First-principles data

* In2AlPAs2 (space group P3m1, No. 156), silicon incorporated on the arsenic sublattice (site 3 of 4), 1 out of 16: HSE (remark: doubtful) calculated largest E_g near the Fermi energy 0.854 eV
* SrPdF5 (space group C2/c, No. 15), iridium incorporated on the palladium sublattice, 1 out of 4: HSE calculated largest E_g near the Fermi energy 1.367 eV, calculated gap between the highest occupied and lowest unoccupied levels 1.367 eV, total spin magnetic moment of the cell 1 Bohr magnetons, maximum local spin moment 0.640 Bohr magnetons
* TlNbOF4 (space group C2, No. 5), germanium incorporated on the niobium sublattice, 1 out of 4: DD-RSH-CAM (remark: doubtful) calculated largest E_g near the Fermi energy 5.651 eV
* ScIn2Al2N5 (space group Cm, No. 8): MS2 calculated largest E_g near the Fermi energy 2.161 eV, calculated gap between the highest occupied and lowest unoccupied levels 2.161 eV